First-principles data

We ran HSE06 on an O vacancy with added NH near the interface of nitrided SiO2 on the polar faces of 4H-SiC (0.9 Å into the amorphous SiO2 from interface 1, the Si face, (0001), of 4H-SiC against nitrided SiO2) (remark: one site in one model; the passivant doesn't stay bonded at the defect; includes a wider rearrangement of the stack; not checked against measurements) and found that its binding energy (positive if bound) relative to a free NH radical (charge 0 before and after) is 6.46 eV, its binding energy (positive if bound) relative to a free NH radical (Fermi level at mid-gap of 4H-SiC) is 6.46 eV and its binding energy (positive if bound) relative to a free NH radical (Fermi level at the CBM of 4H-SiC) is 6.46 eV.

We ran HSE06 on V_O + NH near the interface of a-SiO$_2$ on a-InGaZnO$_4$ (model no. 2) (2.3 Å into the amorphous InGaZnO4 from interface 1) (remark: one site in one model; the defect moves or rebonds away from this site; an unsure charge correction; a lower structure may be missing; the passivant doesn't stay bonded at the defect; includes a wider rearrangement of the stack; not checked against measurements) and found that its binding energy (positive if bound) relative to a free NH radical (Fermi level at the VBM of amorphous InGaZnO4) is 7.32 eV and its binding energy (positive if bound) relative to a free NH radical (Fermi level at mid-gap of amorphous InGaZnO4) is 2.31 eV.

We ran r2SCAN+rVV10 on a NH-decorated S vacancy near the interface of amorphous Al$_2$O$_3$ on a MoS$_2$ monolayer (1.5 Å into the monolayer MoS2 from interface 1) (remark: one site in one model; a broken-symmetry spin state; not checked against measurements) and found that its binding energy (positive if bound) relative to a free NH radical (Fermi level at the CBM of monolayer MoS2) is 5.95 eV.